According to rVV10, Sb2Te3 [P-3m1] (remark: doubtful: the gap is so narrow that the bands may be crossed or inverted) has a calculated band gap of 0.13 eV. Measurements on Sb2Te3 (rhombohedral, R-3m) find a band gap of 0.3 eV. According to LDA, the (11-20) surface plane of Li3YAs2 [P-3m1] (film 12.6 angstroms in thickness) has a calculated band gap of 0.56 eV.